DFT results

[optB88-vdW] Nb3W5 (Im-3m): D(E) averaged from about 0.4 eV below to about 0.4 eV above EF = 0.528 states/eV per atom